Computed values

[r2SCAN+rVV10] a free-standing (112) film of 8 cation layers cut from tetragonal (P42/nmc) ZrO2, indexed on a 3.6 × 3.6 × 5.2 Å cell, with 1 × (O replaced by NH) on each face per 37 Å² cell (remark: not checked against measurements): magnitude of the in-plane cation off-centering relative to the anions at the slab center = 0.023 Å, absolute value of the out-of-plane polar displacement u_OOP (cations relative to anions, slab centre) = 0.000 Å
[RPBE on rescaled rev-vdW-DF2 geometries] outward nitrogen transport at the (10-11)-oriented ruthenium surface, 1.5 N/nm², subsurface (≤ 2.15 Å deep) → surface, most stable site of each (remark: the same calculation in rev-vdW-DF2 missed its lab check): overall energy barrier without zero-point correction = 0.16 eV
[DD-PBE0 on HSE06 geometries] MgO (Fm-3m), Ag on Mg's site, charge +1, spin 1, about Oh symmetry, nucleus: Ag with 6 O at 2.15 Å, part of the defect and with the most spin (remark: transition-metal guests' couplings missed their lab check; the orbital term is left out, and may be large): ¹⁰⁷Ag dipolar hyperfine coupling T (A∥ = a_iso + 2T) = 0.00 MHz
[B3LYP-D4/C-PCM] transition state 2 of the aqueous-phase Zn(OH)(H2O)2-SeH + H3PO4 reaction (Zn–Se scission, cluster model of ZnSe), 3 further explicit waters, etchant at 1 mol/L, a path on which the metal first binds the new group; at this point: Zn-Se breaks: Zn–Se distance to the leaving group = 3.440 Å, absolute value of the imaginary frequency = 45 cm-1
[r2SCAN ΔSCF on r2SCAN+rVV10 geometries] AlN(0001), with three F for every four top Al atoms, surface Al atom (bonded to 3 N and F; 1.8 Å below the adsorbate-free surface's top heavy atom) beside intact adsorbed BCl3, coverage 1.00 per nm² (remark: its lab check passed, but had no case like this; the slab has an unscreened polarization field; the slab's own field lowers the top's lines by roughly 0.55 eV against the substrate's; its calibration, in a metal, may not carry over; a bond of the surface opens): Al 2p3/2 BE (vs. E_vac of the adsorbate-free surface, one-point calibration to experiment) = 80.95 eV
[LAK on r2SCAN geometries] a-Ga-Zn-O (cation ratio Ga:Zn = 1:2), Zn atom (bonded to 3 O; 3.89 Å from the defect) at an O vacancy (charge 0; the missing O was bonded to 1 Ga and 3 Zn; nearest metals Zn at 1.6 Å, Zn at 1.7 Å, Ga at 1.8 Å, Zn at 2.3 Å and Zn at 3.5 Å) (remark: such values missed their lab check; a learned potential made the glass): ⁶⁷Zn NQCC (C_Q) = 47.2 MHz
[LAK on r2SCAN geometries] amorphous In-Ga-Zn oxide (In:Ga:Zn = 2:3:1), O atom (bonded to 3 Ga at 1.85 to 2.00 Å), defect-free, quenched sample 6 (remark: such values missed their lab check; a learned potential made the glass): ¹⁷O quadrupolar coupling constant C_Q = 5.54 MHz
[HISS] zinc blende gallium(III) arsenide, As interstitial, net spin moment: 0 μB for charge +1, 1 μB for charge 0, metastable defect configuration for charge 0: generalised configuration coordinate offset ΔQ between the +1 and 0 charge states = 13.33 amu^½ Å, maximum displacement of any atom between the q = +1 and q = 0 geometries = 0.76 Å
[rev-vdW-DF2] lone Sn atom adsorbed on H-covered Si(100)-2×1 (two H per dimer, one on each Si atom) (remark: the same calculation in r2SCAN+rVV10 missed its lab check on barriers; assumes that the spin changes freely along the path): lowest hopping diffusion barrier = 1.611 eV
[ωB97M-V//r2SCAN+rVV10] O2 adsorption on SH- and H-covered Ge(100)-2×1, one SH and one H per dimer, all SH on the same side of the row, molecular adsorbate, areal density 0.78 nm⁻² (remark: not checked against measurements; at best metastable, as a reacted form is lower in r2SCAN+rVV10): ΔE_ads (negative means binding) = -0.10 eV
[PBEsol ΔSCF on HSE06 geometries] a-Al2O3-coated a-InGaZnO4, O atom (bonded to 4 Al at 1.85 to 1.98 Å; 4.0 Å from the defect's centre; 1.1 Å into the amorphous Al2O3 from the interface) at an O vacancy (charge +2; 5.1 Å into the amorphous Al2O3 from the interface) in a stack (remark: atoms' shifts narrowly missed their lab check; one small model of the interface; includes a wider rearrangement of the stack; not converged with the cell's size): oxygen 1s binding energy minus its average over the interior of the amorphous Al2O3 lacking the defect = 1.69 eV, O 1s ΔBE (initial-state part, ref. mean BE inside a-Al2O3 without the defect) = 1.73 eV
[r2SCAN+rVV10 with HSE06 band edges] 2H-molybdenum(IV) selenide (P63/mmc, no. 194), interstitial Cr atom (remark: a lower state may be missing; a charge may not be stable): zero-phonon line energy E_ZPL for capture of an electron by the defect with charge +2 = 1.22 eV, relaxation energy for electron capture in charge state +2 = 0.06 eV, luminescence band width at 300 K for capture of an electron by the defect with charge +2 = 0.13 eV